Simulation summary

With LAK on r2SCAN geometries, we obtain for an In atom (bonded to 6 O; to 5 O without the defect; 2.54 Å from the defect) at an O vacancy (charge +2; the missing O was bonded to 2 In and 1 Ga; nearest metals Ga at 2.3 Å, In at 2.5 Å, In at 2.6 Å, Zn at 2.9 Å and In at 3.1 Å) in amorphous 3:2:1 indium-gallium-zinc oxide (remark: such values missed their lab check, which had only other elements; a learned potential made the glass) an indium-115 quadrupolar coupling C_Q of 285 MHz.
With r2SCAN meta-GGA, we obtain for an In atom (bonded to 5 O; 3.39 Å from the defect) at an O vacancy holding one H (charge +1; as H on metal; the missing O was bonded to 2 In and 2 Ga; nearest metals Ga at 1.6 Å, In at 2.2 Å, In at 2.3 Å, Ga at 2.6 Å and Ga at 3.6 Å) in amorphous In-Ga oxide (In:Ga = 1:1) (remark: such values missed their lab check, which had only other elements; a learned potential made the glass) an indium-115 quadrupolar coupling C_Q of 347 MHz and an EFG asymmetry parameter η of 0.63.
With r2SCAN meta-GGA, we obtain for an In atom (neighbours O at 2.16, 2.18, 2.19, 2.25, 2.29 and 2.46 Å; H at 2.11 Å; nearest metal In at 3.15 Å; 2.11 Å from the defect) at interstitial H (charge -1; as H on metal; nearest metals In at 2.1 Å, In at 2.2 Å, In at 2.4 Å, In at 2.5 Å and In at 3.2 Å) in In$_{2}$O$_{3}$ in the amorphous state (remark: such values missed their lab check, which had only other elements; a learned potential made the glass; usually not the lowest form at this charge; includes a lasting rearrangement of the glass) an indium-115 quadrupolar coupling C_Q of 157 MHz and an EFG asymmetry parameter η of 0.62.
Calculations on an In atom (bonded to 6 O; 2.66 Å from the defect) at interstitial H (charge +1; as a hydroxyl; nearest metals Zn at 2.4 Å, Zn at 2.5 Å, In at 2.7 Å, In at 2.7 Å and Zn at 3.0 Å) in a-In-Zn-O (cation ratio In:Zn = 1:2) with HSE06 on r2SCAN geometries (remark: such values missed their lab check, which had only other elements; a learned potential made the glass) yield an indium-115 quadrupolar coupling C_Q of 242 MHz.
With HSE06 on r2SCAN geometries, we obtain for an In atom (bonded to 6 O; 3.43 Å from the defect) at interstitial H (charge -1; as H on metal; nearest metals In at 1.8 Å, In at 3.1 Å, In at 3.4 Å, In at 3.5 Å and In at 3.5 Å) in amorphous 4:1:1 indium-gallium-zinc oxide (remark: such values missed their lab check, which had only other elements; a learned potential made the glass; usually not the lowest form at this charge) an indium-115 quadrupolar coupling C_Q of 201 MHz.
With r2SCAN meta-GGA, we obtain for an In atom (with a share of the trapped electrons; neighbours O at 2.12, 2.15, 2.17 and 2.21 Å; nearest metal In at 2.91 Å; 3.73 Å from the defect) at an O vacancy holding one H (charge -1; as H on metal; the missing O was bonded to 2 In and 2 Zn; nearest metals Zn at 1.7 Å, Zn at 2.0 Å, In at 2.3 Å, In at 2.4 Å and Ga at 3.5 Å) in amorphous 5:1:3 indium-gallium-zinc oxide (remark: such values missed their lab check, which had only other elements; a learned potential made the glass; it may ionize in a larger cell; metals trap two of the electrons, and in HSE06 such forms are almost never as stable as charge +1) an indium-115 quadrupolar coupling C_Q of -104 MHz and an EFG asymmetry parameter η of 0.15.
With r2SCAN with semicore states, we obtain for an In atom (bonded to 6 O at 2.12 to 2.29 Å) in amorphous In-Ga-Zn oxide (In:Ga:Zn = 2:1:3) (defect-free, quenched sample 4) (remark: such values missed their lab check, which had only other elements; a learned potential made the glass) an indium-115 quadrupolar coupling C_Q of -150 MHz.
With HSE06 on r2SCAN geometries, we obtain for an In atom (bonded to 6 O; 3.67 Å from the defect) at interstitial H (charge +1; as a hydroxyl; nearest metals In at 2.6 Å, In at 2.6 Å, In at 2.6 Å, Ga at 2.7 Å and In at 2.8 Å) in amorphous 3:1:1 indium-gallium-zinc oxide (remark: such values missed their lab check, which had only other elements; a learned potential made the glass; includes a lasting rearrangement of the glass) an indium-115 quadrupolar coupling C_Q of -160 MHz.
With LAK on r2SCAN geometries, we obtain for an In atom (bonded to 5 O; to 6 O without the defect; 2.66 Å from the defect) at an O vacancy (charge 0; the missing O was bonded to 3 In and 1 Zn; nearest metals In at 1.8 Å, In at 2.0 Å, Zn at 2.5 Å, In at 2.7 Å and In at 3.5 Å) in a-In-Zn-O (cation ratio In:Zn = 1:3) (remark: such values missed their lab check, which had only other elements; a learned potential made the glass; it may ionize in a larger cell) an indium-115 quadrupolar coupling C_Q of 212 MHz.
Calculations on an In atom (bonded to 4 O at 2.03 to 2.10 Å) in amorphous 1:1:4 indium-gallium-zinc oxide (defect-free, melt-quenched sample 5) with LAK on r2SCAN geometries (remark: such values missed their lab check, which had only other elements; a learned potential made the glass) yield an indium-115 quadrupolar coupling C_Q of -182 MHz.
Calculations on an In atom (bonded to 6 O at 2.13 to 2.25 Å) in a-In-Zn-O (cation ratio In:Zn = 5:1) (defect-free, melt-quenched sample 5) with r2SCAN with semicore states (remark: such values missed their lab check, which had only other elements; a learned potential made the glass) yield an indium-115 quadrupolar coupling C_Q of -112 MHz.
Calculations on an In atom (bonded to 5 O; 3.43 Å from the defect) at an O vacancy holding two H (charge 0; as two H on metals; the missing O was bonded to 2 Ga and 1 Zn; nearest metals Ga at 1.6 Å, Ga at 2.1 Å, Zn at 2.1 Å, Ga at 3.2 Å and In at 3.5 Å) in amorphous 10:1:1 indium-gallium-zinc oxide with HSE06 on r2SCAN geometries (remark: such values missed their lab check, which had only other elements; a learned potential made the glass; includes a lasting rearrangement of the glass) yield an indium-115 quadrupolar coupling C_Q of 331 MHz.